DFT results

Formula & Symmetry & Case & Theory & Result \\
\hline
wurtzite ZnO & - & interstitial iron (Feᵢ) diffusion, q = +2, unpaired electrons: 4 & r²SCAN & migration energy barrier E_m parallel to the (0 0 1) plane 0.29 eV; upper bound on the 3D migration barrier 0.50 eV \\
NdAuSn(101̄0) & P6₃mc & terminated by AuSn over 2 Nd & r²SCAN & direction-averaged surface stress (tensile positive) 0.7 N/m \\